Simulation summary

| compound | symmetry | case | theory | remark | result |
|---|---|---|---|---|---|
| [TiF₂(OH)(H₂O)₃] in water | - | octahedrally coordinated, doublet spin state | ωB97M-V/SMD//B3LYP-D4 with no outer waters | - | net atomic charge of titanium from intrinsic atomic orbitals 1.41 e; IAO atomic charge averaged over the F ligands -0.63 e; average intrinsic atomic orbital (IAO) charge per coordinated water molecule 0.14 e; hydroxide ligand IAO charge -0.58 e; IAO partial charge of the most positively charged hydrogen atom 0.438 e; Ti atomic spin density 0.97 |
| non-crystalline SiO₂ bearing 4.1 surface OH groups per nm² | - | reaction O-H* + Si3H8 → O-SiH2(SiH3)* + SiH4 (first ligand exchange), in-plane supercell area of 1.45 nm² | rev-vdW-DF2//r2SCAN+rVV10 | not checked against measurements; one patch of a glass that a learned potential made | E(pre-reaction complex) − E(surface) − E(gas-phase reactant) -0.69 eV; ΔE_rxn (separated reactants → separated products) -1.07 eV; energy change on going from infinitely separated reactants to surface-bound products, before any desorb -1.21 eV; energy required to desorb the gaseous product 0.14 eV |
| rutile GeO₂ | - | N_O center, charge -1, C2v symmetry, local vibrational mode: the only one | RPBE at r2SCAN's lattice | its lab check passed, but had no case like this | harmonic wavenumber 994 cm⁻¹ |
| hydroxylated monoclinic HfO2(-111), with 2.3 terminal OH and 2.3 bridging OH per nm² | - | band of the O-H stretch of hydrogen-bonded OH bonded to two Hf (one mode per cell) at the reacting site before the step O-H* + InMe3 → O-InMe2* + CH4, 1.3 nm² cell | rev-vdW-DF2 | such values missed their lab check in r2SCAN+rVV10 | harmonic wavenumber 2949 cm⁻¹ |
| amorphous In-Ga-Zn oxide (In:Ga:Zn = 2:1:3) | - | O atom (bonded to 4 Zn at 1.90 to 1.99 Å), defect-free, quenched sample 7 | r²SCAN | such values missed their lab check; a learned potential made the glass | ¹⁷O QCC (C_Q) 1.65 MHz; asymmetry η_Q of the quadrupole coupling tensor 0.45 |
| SiH2Cl2 adsorbed on Ru/Si-terminated CsCl-type RuSi(110) precovered with 2.1 tmm per nm² | - | 0.97 nm² cell, tmm: trimethylenemethane | rev-vdW-DF2 | this method missed its lab check on clean surfaces; the surface itself rearranges; the layer rearranges into a higher form than its reference, and a lower one may exist; an adsorbed state may be short-lived; it may split as it lands | binding energy to the surface (negative if bound) -1.31 eV; shift in adsorption energy vs. the clean surface (positive if weaker) 0.38 eV |
| α-Al2O3 | R-3c | Hf on Al's site next to Hf on Al's site, charge +1, spin 1/2, about D3 symmetry, nucleus: Al with 6 O at 1.83 to 2.00 Å, 3.51 Å from the atom with the most spin, mean of 6 alike | DD-PBE0 on HSE06 geometries | - | ²⁷Al quadrupolar coupling constant -3.54 MHz; ∫(ρ↑ − ρ↓) dV over the atom's Voronoi cell 0.001 electrons |
| Re | P6₃/mmc | isolated 0.42 nm thick (101̄1) slab, 4 atomic layers, Re termination top and bottom, bulk-truncated d_12 = 0.35 Å | RPBE on rescaled r2SCAN geometries | - | N(E_F) 1.25 states/(eV atom) |
| 4H-SiC(0001) with every top Si atom capped by one OH | - | reaction O-H* + Ti(NMe2)4 → O-Ti(NMe2)3* + HNMe2 (first ligand exchange), A = 0.98 nm² per surface cell | r2SCAN+rVV10 | on the hexagonally stacked one of this polytype's two terraces | ZPE correction to the activation barrier, relative to the adsorbed state -0.09 eV; zero-point energy correction to the transition-state energy relative to the separated reactants -0.08 eV; zero-point energy correction to the adsorption energy before reaction 0.01 eV; difference in zero-point energy between the separated products and the separated reactants (products minus reactants) 0.00 eV |
| zircon (ZrSiO₄) | - | Zr-site vanadium | HSE06 | - | nearest-neighbour V–O distance, charge state -2 2.14 Å; magnitude of the V displacement from its lattice site for defect charge -2 0.32 Å |
| monoclinic HfO₂:La (P21/c), 12.5% cation-site substitution, compensating V_O on 3.12% of the O sites, dopants filling adjacent cation planes plane by plane normal to the polar-phase a axis | - | fully relaxed Hf₂₈La₄O₆₂ supercell | r2SCAN+rVV10 | not checked against measurements | energy relative to the polar o-phase (Pca2_1) -22.0 meV per formula unit |
| pristine (101) facet of anatase TiO₂ | - | O atom (bonded to C, and to Ti of the surface; accepting an H bond from O) of intact adsorbed hexafluoroacetylacetone (enol), coverage = 0.86/nm2 | HSE06 ΔSCF on r2SCAN+rVV10 geometries | not checked against measurements; at best metastable, as a reacted form is lower | O 1s XPS binding-energy shift relative to O bonded to C in gaseous 1,1,1,5,5,5-hexafluoro-2,4-pentanedione -2.01 eV |
| HCl + ZrF₃(OSi(OH)₃) → Si(OH)₄ + ZrF₃Cl (in water) | - | in pure water, 1 M undissociated molecules, continuum solvation only | DLPNO-CCSD(T)/CBS//B3LYP-D4 plus ωB97M-V/SMD solvation | checked against only a few measurements | free energy of reaction ΔG_r (T = 25 °C) -10.6 kJ/mol |
| substitutional tin (Sn_Ga) near the interface in an amorphous Al₂O₃-on-InGa₃Zn₂O₈ stack, both layers amorphous | - | 4.3 Å into the amorphous InGa3Zn2O8 from interface 1, at a site bonded to 4 O, Fermi level at the VBM of amorphous InGa3Zn2O8, against grey Sn and α-Ga | HISS | one site in one model; includes a wider rearrangement of the stack; not converged with the cell's size; a hybrid's energy for a metal is a doubtful reference; not checked against measurements | formation energy for a defect charge of +1 -2.79 eV |
| H-terminated diamond(111) with one H per top C atom | - | etch step (*C)2CH2 + H(g) → (*C)CH3 + *C• (H• breaking the C-C back bond; once the site has reacted with 1 H2), surface area of 0.88 nm² per cell | ωB97M-V//r2SCAN+rVV10 | not checked against measurements | E_ads of the reactant prior to reaction (more negative = stronger binding) 0.10 eV |
| a shorted capacitor of polar (Pca21) Hf0.5Zr0.5O2 (001) between Mo(110) electrodes | - | 8 cation planes thick, ordered alloy, bcc Mo strained to fit the film, abrupt single-domain model, polarization counted from cubic fluorite, with Hf in place of all the outermost cations at its top interface, polarized toward the top interface | RPBE on r2SCAN+rVV10 geometries | the same calculation in HSE06 missed its lab check | n-type SBH (polarization away from the interface) 1.39 eV; electron Schottky barrier height with polarization pointing toward the interface 1.35 eV; p-type SBH (polarization away from the interface) 2.76 eV; p-type Schottky barrier with polarisation pointing towards the interface 2.80 eV |